Relaxed structures from a DFT study of interstitial O at the perfect basal screw dislocation in GaN (P63mc)

They can include metastable forms and reference structures, such as a clean host or a free molecule. Learned potentials proposed many of the starting structures, and made any amorphous part.

The defect in the dipole's cell (Ga288N288O), relaxed in r2SCAN:
577
Lattice="16.6421 -15.5336 1.5917 16.5744 15.5336 -1.592 0 0 12.7345" pbc="T T T"
N 23.268 7.444 -0.65
Ga 10.365 8.076 -0.648
Ga 23.275 5.487 -0.544
N 12.207 7.447 -0.488
Ga 21.431 8.093 -0.493
N 21.435 10.046 -0.485
Ga 12.218 10.651 -0.516
N 21.434 4.872 -0.373
Ga 12.22 5.497 -0.422
N 17.738 7.456 -0.398
Ga 15.898 8.089 -0.401
N 15.9 10.038 -0.414
Ga 17.738 10.679 -0.399
N 15.906 4.862 -0.308
Ga 17.741 5.506 -0.308
N 17.735 12.629 -0.33
Ga 15.896 13.263 -0.317
N 12.203 2.262 -0.18
Ga 21.413 2.919 -0.199
N 17.726 2.273 -0.113
Ga 15.894 2.913 -0.134
N 15.928 -0.318 0.144
Ga 17.757 0.326 0.123
N 21.445 -0.329 0.206
Ga 12.239 0.317 0.187
N 3.862 2.272 0.203
Ga 29.794 2.908 0.159
N 17.768 -2.905 0.323
Ga 15.93 -2.268 0.304
Ga 23.259 0.327 0.271
N 26.017 2.233 0.287
N 12.245 -2.917 0.398
Ga 21.456 -2.28 0.404
N 10.429 -0.324 0.384
Ga 12.245 -4.863 0.502
Ga 10.413 -2.268 0.543
Ga 23.303 -4.872 0.625
N 23.289 -2.922 0.581
Ga 7.61 2.899 0.555
N 7.613 4.849 0.602
N 10.405 -5.496 0.674
Ga 26.048 5.484 0.678
N 27.013 -5.506 0.899
Ga 27.034 -2.337 0.948
N 9.431 7.438 0.932
Ga 24.202 8.085 0.917
Ga 6.699 -4.844 0.957
N 6.689 -2.89 0.974
N 27.079 -0.398 1.006
N 24.229 4.838 1.041
Ga 9.444 5.486 0.955
Ga 24.243 2.878 1.133
N 20.5 7.459 1.112
Ga 13.136 8.078 1.113
N 13.14 10.024 1.087
Ga 20.504 10.679 1.122
N 28.869 -2.939 1.159
Ga 4.852 -2.27 1.177
N 9.392 2.247 1.242
N 13.148 4.858 1.196
Ga 20.503 5.509 1.217
N 14.976 7.449 1.191
Ga 18.661 8.093 1.187
N 18.663 10.044 1.186
Ga 14.976 10.671 1.178
Ga 6.644 0.348 1.317
Ga 28.871 0.284 1.34
N 18.667 4.868 1.29
Ga 14.983 5.5 1.269
N 14.975 12.62 1.257
Ga 18.658 13.266 1.271
N 4.837 -0.319 1.387
N 32.535 -0.32 1.432
N 20.479 2.268 1.427
Ga 13.136 2.911 1.402
Ga 1.148 0.325 1.469
N 14.969 2.269 1.471
Ga 18.653 2.917 1.456
N 15.035 -13.27 1.705
Ga 18.682 -12.615 1.747
N 18.687 -0.319 1.737
Ga 15.001 0.321 1.718
N 28.887 2.23 1.736
Ga 27.118 2.903 1.737
N 13.176 -0.323 1.794
Ga 20.517 0.329 1.757
Ga 4.795 2.922 1.835
N 18.699 -10.665 1.91
Ga 15.023 -10.03 1.925
N 15.008 -2.91 1.911
Ga 18.693 -2.268 1.907
N 13.188 -10.68 2
Ga 20.536 -10.026 1.993
N 15.011 -8.081 1.998
Ga 18.697 -7.44 2.006
N 18.698 -5.491 1.997
Ga 15.01 -4.859 1.999
N 20.531 -2.907 2.001
Ga 13.171 -2.271 1.962
N 24.253 -0.372 1.978
Ga 9.444 0.319 1.965
N 6.59 2.24 2.02
N 20.534 -8.079 2.087
Ga 13.17 -7.448 2.075
N 13.173 -5.501 2.088
Ga 20.539 -4.859 2.063
N 24.237 -5.505 2.245
N 9.462 -2.907 2.176
Ga 24.216 -2.314 2.187
N 26.998 4.784 2.228
Ga 6.664 5.484 2.184
N 9.467 -8.1 2.268
Ga 24.234 -7.459 2.285
Ga 9.472 -4.856 2.277
N 7.635 -5.493 2.526
Ga 26.077 -4.874 2.477
N 26.068 -2.919 2.525
N 23.267 7.442 2.527
Ga 10.364 8.078 2.538
Ga 7.64 -2.256 2.555
Ga 26.077 0.036 2.563
N 10.389 4.848 2.589
Ga 23.269 5.486 2.636
N 12.206 7.447 2.699
Ga 21.431 8.092 2.688
N 21.435 10.045 2.698
Ga 12.213 10.654 2.671
N 3.921 -2.902 2.768
Ga 29.777 -2.283 2.787
N 7.686 -0.312 2.76
Ga 10.378 2.906 2.831
N 21.429 4.869 2.808
Ga 12.22 5.497 2.763
N 17.737 7.456 2.784
Ga 15.897 8.089 2.783
N 15.899 10.039 2.771
Ga 17.737 10.679 2.784
N 29.779 -0.331 2.94
N 23.233 2.252 2.866
N 15.906 4.862 2.875
Ga 17.741 5.506 2.873
N 17.733 12.63 2.853
Ga 15.894 13.264 2.866
N 2.077 -0.317 3.036
Ga 3.901 0.337 3.027
Ga 31.602 0.319 3.041
O 26.033 1.919 2.958
N 12.204 2.261 3.003
Ga 15.895 2.913 3.047
Ga 21.414 2.915 2.979
N 17.726 2.272 3.066
N 17.759 -13.262 3.317
Ga 15.929 -12.622 3.328
N 15.929 -0.318 3.327
Ga 17.76 0.325 3.305
N 21.453 -0.32 3.389
Ga 12.24 0.317 3.37
N 3.861 2.272 3.386
Ga 29.734 2.913 3.392
N 15.941 -10.672 3.503
Ga 17.777 -10.027 3.508
N 17.769 -2.904 3.507
Ga 15.931 -2.268 3.486
Ga 23.28 0.336 3.465
N 21.464 -10.661 3.586
Ga 12.257 -10.041 3.624
N 17.773 -8.078 3.591
Ga 15.935 -7.442 3.588
N 15.935 -5.493 3.592
Ga 17.774 -4.854 3.581
N 12.245 -2.918 3.58
Ga 21.46 -2.271 3.593
N 10.429 -0.325 3.566
N 12.237 -8.094 3.674
Ga 21.464 -7.449 3.693
N 21.465 -5.498 3.67
Ga 12.243 -4.864 3.683
Ga 10.413 -2.268 3.725
Ga 7.61 2.9 3.739
Ga 10.397 -7.456 3.844
Ga 23.304 -4.865 3.82
N 23.292 -2.915 3.785
N 7.614 4.849 3.786
N 23.302 -8.097 3.858
N 10.404 -5.504 3.856
Ga 26.036 5.455 3.877
N 27.01 -5.504 4.088
Ga 6.701 -4.849 4.138
Ga 9.444 5.487 4.139
N 9.43 7.439 4.118
Ga 24.202 8.082 4.096
N 6.69 -2.894 4.156
Ga 27.022 -2.316 4.176
N 27.027 -0.389 4.217
N 24.191 4.868 4.236
N 28.858 -2.936 4.349
N 20.499 7.461 4.294
Ga 13.134 8.084 4.299
N 13.136 10.032 4.273
Ga 20.502 10.682 4.303
Ga 4.854 -2.271 4.36
N 25.779 2.127 4.38
N 9.393 2.246 4.426
N 13.148 4.858 4.379
Ga 20.499 5.511 4.398
N 14.974 7.452 4.374
Ga 18.66 8.095 4.369
N 18.663 10.045 4.369
Ga 14.972 10.675 4.362
N 14.97 12.625 4.441
Ga 6.645 0.348 4.5
Ga 28.808 0.314 4.536
Ga 24.041 2.93 4.475
N 18.662 4.87 4.473
Ga 14.982 5.501 4.451
Ga 18.657 13.267 4.453
N 4.838 -0.32 4.57
N 32.534 -0.319 4.614
N 20.473 2.276 4.613
Ga 13.136 2.911 4.585
Ga 18.647 2.919 4.637
Ga 1.146 0.326 4.652
N 14.969 2.269 4.653
N 14.994 -13.265 4.905
Ga 18.682 -12.614 4.93
N 18.689 -0.316 4.921
Ga 15.001 0.321 4.901
Ga 20.519 0.335 4.939
N 13.176 -0.324 4.976
N 28.78 2.276 4.974
Ga 4.796 2.923 5.017
N 18.7 -10.664 5.093
Ga 15.019 -10.031 5.109
N 15.009 -2.908 5.094
Ga 13.17 -2.272 5.144
Ga 18.693 -2.266 5.09
Ga 9.445 0.319 5.148
N 13.181 -10.674 5.192
Ga 20.536 -10.024 5.176
N 15.01 -8.081 5.18
Ga 18.697 -7.44 5.189
N 18.698 -5.49 5.181
Ga 15.011 -4.856 5.181
Ga 20.539 -4.856 5.246
N 20.53 -2.905 5.185
N 24.228 -0.322 5.175
N 6.591 2.24 5.203
N 20.535 -8.077 5.271
Ga 13.172 -7.44 5.253
N 13.173 -5.495 5.266
N 9.463 -8.114 5.444
N 24.238 -5.503 5.433
N 9.463 -2.907 5.358
Ga 24.236 -2.259 5.384
Ga 27.033 3.038 5.448
Ga 6.664 5.485 5.367
Ga 24.235 -7.456 5.471
Ga 9.471 -4.856 5.458
N 27.011 4.946 5.458
N 7.635 -5.495 5.708
Ga 26.074 -4.864 5.668
N 26.058 -2.917 5.726
Ga 7.64 -2.256 5.737
Ga 25.992 0.448 5.703
N 23.262 7.469 5.717
Ga 10.365 8.082 5.722
N 10.39 4.848 5.772
Ga 23.253 5.526 5.835
N 7.687 -0.312 5.942
Ga 12.22 5.498 5.946
N 12.205 7.448 5.882
Ga 21.423 8.102 5.872
N 21.432 10.052 5.881
Ga 12.202 10.679 5.851
N 3.921 -2.9 5.95
Ga 29.773 -2.268 5.967
Ga 10.379 2.905 6.015
N 21.416 4.884 5.998
N 17.737 7.459 5.968
Ga 15.897 8.092 5.966
N 15.899 10.042 5.952
Ga 17.737 10.681 5.967
N 17.733 12.631 6.036
Ga 15.894 13.266 6.048
N 29.77 -0.315 6.11
N 23.137 2.261 6.106
N 15.904 4.864 6.059
Ga 17.739 5.508 6.057
N 2.077 -0.316 6.217
Ga 3.902 0.337 6.208
Ga 31.598 0.32 6.219
N 12.205 2.261 6.186
Ga 15.891 2.914 6.231
Ga 21.354 2.933 6.199
N 17.723 2.275 6.251
N 17.758 -13.261 6.498
Ga 15.928 -12.619 6.507
N 15.928 -0.317 6.51
Ga 17.758 0.327 6.488
N 21.437 -0.32 6.584
Ga 12.24 0.317 6.553
N 3.862 2.273 6.568
Ga 29.762 2.92 6.571
N 15.941 -10.669 6.686
Ga 17.777 -10.025 6.69
N 17.768 -2.903 6.69
Ga 15.931 -2.266 6.669
N 10.429 -0.325 6.749
Ga 23.252 0.345 6.671
N 21.465 -10.66 6.769
Ga 12.274 -9.997 6.813
N 17.773 -8.076 6.774
Ga 15.934 -7.44 6.771
N 15.934 -5.491 6.774
Ga 17.774 -4.853 6.764
N 12.245 -2.918 6.763
Ga 21.457 -2.269 6.777
N 12.249 -8.058 6.858
Ga 21.466 -7.444 6.876
N 21.468 -5.492 6.854
Ga 12.243 -4.865 6.866
Ga 10.413 -2.268 6.908
Ga 7.611 2.9 6.922
N 23.302 -8.095 7.042
Ga 10.396 -7.454 7.021
N 10.403 -5.5 7.036
Ga 23.307 -4.85 7.002
N 23.294 -2.897 6.969
N 25.966 2.34 6.953
N 7.614 4.848 6.968
Ga 26.031 5.533 7.084
N 27.011 -5.502 7.27
Ga 6.699 -4.845 7.319
N 6.69 -2.891 7.338
Ga 27.002 -2.221 7.333
Ga 9.444 5.487 7.321
N 9.43 7.438 7.299
Ga 24.193 8.107 7.289
N 27.001 -0.269 7.388
N 24.2 4.899 7.415
N 13.135 10.038 7.448
N 28.836 -2.905 7.527
Ga 4.854 -2.27 7.542
Ga 24.201 2.94 7.54
N 20.497 7.469 7.481
Ga 13.133 8.089 7.477
Ga 14.973 10.677 7.543
Ga 20.502 10.684 7.488
N 9.393 2.246 7.609
N 13.148 4.858 7.563
Ga 14.981 5.503 7.635
Ga 20.493 5.521 7.589
N 14.973 7.454 7.557
Ga 18.657 8.098 7.554
N 18.662 10.048 7.552
N 14.97 12.626 7.622
Ga 18.658 13.268 7.635
Ga 6.646 0.349 7.683
Ga 28.814 0.335 7.712
N 18.658 4.874 7.659
N 4.838 -0.319 7.752
N 32.534 -0.317 7.792
Ga 1.147 0.327 7.832
N 14.968 2.27 7.838
N 20.444 2.276 7.816
Ga 13.136 2.911 7.769
Ga 18.629 2.923 7.832
N 15.008 -13.264 8.085
Ga 18.683 -12.613 8.11
N 18.678 -0.318 8.107
Ga 15 0.322 8.085
Ga 20.503 0.336 8.128
N 28.812 2.283 8.148
N 13.175 -0.323 8.16
Ga 4.797 2.923 8.199
N 18.701 -10.663 8.275
Ga 15.025 -10.025 8.294
N 15.009 -2.906 8.277
Ga 13.171 -2.271 8.328
Ga 18.69 -2.267 8.275
Ga 9.445 0.319 8.332
N 13.19 -10.664 8.374
Ga 20.537 -10.023 8.358
N 15.013 -8.075 8.365
Ga 13.176 -7.431 8.443
Ga 18.697 -7.439 8.372
N 18.697 -5.489 8.364
Ga 15.012 -4.853 8.365
Ga 20.538 -4.856 8.429
N 20.527 -2.904 8.369
N 24.265 -0.3 8.368
N 6.592 2.24 8.386
Ga 26.993 2.966 8.435
N 20.535 -8.075 8.453
N 13.174 -5.487 8.454
N 9.463 -2.904 8.542
Ga 6.665 5.484 8.548
N 9.456 -8.057 8.641
N 24.244 -5.495 8.612
Ga 9.472 -4.853 8.642
Ga 24.242 -2.249 8.565
N 27.006 4.906 8.623
Ga 24.237 -7.45 8.652
Ga 26.08 -4.845 8.84
N 7.63 -5.476 8.895
N 26.072 -2.89 8.897
Ga 7.64 -2.255 8.92
N 23.261 7.465 8.905
Ga 10.365 8.08 8.9
Ga 26.046 0.36 9.013
N 10.389 4.848 8.955
Ga 23.26 5.513 9.014
Ga 12.209 10.67 9.033
N 3.922 -2.898 9.134
Ga 29.772 -2.266 9.142
N 7.686 -0.311 9.126
Ga 12.22 5.498 9.128
N 12.206 7.448 9.062
Ga 15.897 8.091 9.149
Ga 21.425 8.102 9.059
N 15.9 10.041 9.134
N 21.432 10.054 9.066
N 23.191 2.259 9.215
Ga 10.379 2.905 9.198
N 15.903 4.864 9.243
N 21.424 4.882 9.179
Ga 17.738 5.51 9.244
N 17.737 7.459 9.153
Ga 17.738 10.68 9.151
N 17.736 12.63 9.219
Ga 15.897 13.264 9.228
N 29.776 -0.315 9.287
N 2.079 -0.316 9.399
Ga 3.903 0.338 9.391
Ga 31.604 0.321 9.399
N 12.204 2.261 9.37
N 17.716 2.274 9.443
Ga 15.888 2.915 9.419
Ga 21.395 2.929 9.357
N 17.764 -13.261 9.68
Ga 15.937 -12.617 9.689
N 15.924 -0.318 9.695
Ga 12.24 0.317 9.737
Ga 17.753 0.327 9.674
Ga 29.766 2.919 9.735
N 21.444 -0.32 9.762
Ga 23.256 0.352 9.838
N 3.866 2.273 9.751
N 15.946 -10.668 9.869
Ga 17.78 -10.025 9.874
Ga 17.773 -4.853 9.948
N 12.246 -2.913 9.948
N 17.767 -2.904 9.874
Ga 15.929 -2.266 9.854
N 10.429 -0.324 9.934
N 21.465 -10.66 9.951
Ga 12.263 -10.011 9.994
N 12.245 -8.065 10.041
N 17.774 -8.076 9.958
Ga 15.936 -7.438 9.956
N 15.935 -5.49 9.959
N 21.469 -5.494 10.036
Ga 21.459 -2.271 9.958
N 25.986 2.258 9.962
Ga 21.466 -7.446 10.058
Ga 12.246 -4.858 10.053
N 23.297 -2.899 10.145
Ga 10.412 -2.267 10.092
Ga 7.61 2.9 10.105
N 23.302 -8.096 10.221
Ga 10.401 -7.433 10.212
N 10.406 -5.485 10.225
Ga 23.308 -4.854 10.18
N 7.613 4.849 10.152
Ga 26.047 5.518 10.242
N 27.012 -5.502 10.445
Ga 6.697 -4.839 10.508
N 6.689 -2.886 10.524
Ga 27.017 -2.263 10.525
Ga 9.444 5.486 10.505
N 9.432 7.438 10.481
Ga 24.197 8.099 10.472
N 27.035 -0.318 10.616
N 24.221 4.866 10.59
N 13.14 10.03 10.63
N 28.851 -2.917 10.71
Ga 4.852 -2.268 10.728
Ga 24.223 2.91 10.674
N 13.147 4.858 10.746
N 14.975 7.451 10.741
N 20.499 7.464 10.666
Ga 13.135 8.082 10.66
Ga 18.66 8.096 10.739
N 18.663 10.046 10.736
Ga 14.978 10.671 10.727
Ga 20.503 10.683 10.674
N 9.392 2.247 10.793
N 18.664 4.871 10.842
Ga 14.982 5.501 10.82
Ga 20.5 5.514 10.772
N 14.981 12.62 10.805
Ga 18.657 13.267 10.821
N 4.836 -0.318 10.937
Ga 6.645 0.349 10.867
Ga 28.846 0.315 10.897
N 32.541 -0.32 10.972
Ga 1.152 0.326 11.014
N 14.966 2.27 11.024
N 20.471 2.274 10.984
Ga 13.134 2.911 10.953
Ga 18.647 2.92 11.01
N 15.017 -13.264 11.264
Ga 18.688 -12.613 11.293
N 13.174 -0.322 11.345
N 18.683 -0.318 11.289
Ga 14.999 0.322 11.27
Ga 20.509 0.334 11.308
N 28.832 2.261 11.309
Ga 4.795 2.922 11.385
N 18.702 -10.663 11.459
Ga 15.026 -10.026 11.476
Ga 20.538 -10.025 11.542
N 15.013 -8.076 11.548
N 18.697 -5.491 11.547
N 15.008 -2.907 11.462
N 20.527 -2.908 11.549
Ga 13.171 -2.27 11.513
Ga 18.69 -2.268 11.457
N 24.282 -0.318 11.541
Ga 9.445 0.319 11.516
Ga 27.009 2.923 11.48
N 13.193 -10.668 11.553
N 20.535 -8.077 11.636
Ga 13.174 -7.438 11.626
Ga 18.697 -7.44 11.556
N 13.174 -5.492 11.639
Ga 15.012 -4.855 11.55
Ga 20.538 -4.859 11.611
N 6.591 2.241 11.57
N 9.462 -2.902 11.727
Ga 24.243 -2.268 11.742
Ga 6.664 5.483 11.734
N 9.461 -8.069 11.821
Ga 24.234 -7.461 11.833
N 24.239 -5.509 11.791
Ga 9.471 -4.851 11.829
N 27.009 4.862 11.777
Ga 26.076 -4.874 12.019
N 7.632 -5.481 12.079
N 26.067 -2.927 12.072
Ga 7.639 -2.254 12.106
N 10.389 4.848 12.139
Ga 26.06 0.322 12.206
N 3.921 -2.899 12.319
Ga 29.786 -2.281 12.326
N 7.685 -0.31 12.311
N 23.213 2.238 12.392
Ga 10.377 2.906 12.382
N 29.801 -0.331 12.469
N 2.076 -0.316 12.586
Ga 3.901 0.337 12.577
Ga 31.622 0.315 12.581
N 17.771 -13.262 12.862
Ga 15.947 -12.618 12.866
N 15.946 -10.669 13.052
N 21.464 -10.661 13.136
Ga 17.78 -10.025 13.058
N 17.774 -8.076 13.142
Ga 15.935 -7.441 13.14
N 15.935 -5.492 13.143
Ga 17.774 -4.854 13.132
Ga 12.263 -10.026 13.17
N 12.244 -8.078 13.224
Ga 21.464 -7.451 13.243
N 21.463 -5.5 13.22
N 23.302 -8.098 13.407
Ga 10.402 -7.446 13.395
